Compound; Symmetry; Case; measured; Functional; Remark; Electron affinity χ [eV]
SrF2; -; slab cut parallel to the (111) plane, about 10 Å thick, with Cl for the outermost F; -; HSE; -; 2.69
ordered Ga0.5Al0.5P0.5Sb0.5; R3m; (11-20) facet, 8.2 Å film; -; GGA-PBE; -; 3.95
Si3Ge2Sn; P3m1; (11-20) facet, 6.0 Å film, hydrogen-capped; -; GGA-PBEsol; -; 3.34
InSbSTe2; -; sheet; -; PBEsol+D3; doubtful; 5.14
NaZnSb; -; slab cut parallel to the (100) plane, about 9 Å thick, with Sn for the outermost Zn; -; GGA-PBE; -; 3.42
TlGaS2; P3m1; 2D slab, 2 layers; -; HSE06@PBE; doubtful; 5.94
Cd2PCl; P3m1; (11-20) facet, 8.6 Å film; -; SCAN; -; 4.35
pyrite-type ZnSe2; Pa-3; (110) surface, 8.8 Å film; -; GGA-PBE; -; 4.23
SnS2; -; sheet; -; r²SCAN; -; 5.13
TiO2; P3_121; (10-11) facet, 7.8 Å film; TiO2 (phase not stated): electron affinity = 4.2 eV (approximate, solar cell photoanode); LDA+U; -; 4.32
thortveitite-type Cd2V2O7; -; (110) facet, 5.5 Å film; -; TPSS; -; 4.62
ZnHgSSe; P3m1; (11-20) surface, 6.2 Å film; -; PBE+D3(BJ); -; 4.30